At the transition-state theory on rev-vdW-DF2//r²SCAN+rVV10 level, WCl5 adsorbed on a full inhibitor layer of acetylacetone (enol) (bound by Hacac → C5H7O2* + ½ H2; 3.4 per nm²) on clean TiN(100) (1.78 nm² cell, gas at 10 Pa) (remark: not checked against measurements; each molecule is taken to wait as the bound ion; the adsorbed precursor is ionized, so this holds only at about one per cell; with estimated vibrations) shows a log10 of the equilibrium fractional coverage of the molecular (non-dissociated) precursor state at 400 °C, ignoring its reactions of -3.5.
According to transition-state theory on optB88-vdW//r²SCAN+rVV10, tricarbonyl(trimethylenemethane)ruthenium adsorbed on a full inhibitor layer of aniline (bound by aniline + OH* → C6H6N* + H2O; 4.5 per nm²) on amorphous Al2O3 with 7.2×10¹⁴ OH/cm² (1.11 nm² cell, gas at 10 Pa) (remark: not checked against measurements; one patch of a glass that a learned potential made; the slab has a lower form; with estimated vibrations) has a log10 of the equilibrium fractional coverage of the molecular (non-dissociated) precursor state at 250 °C, ignoring its reactions of -8.5.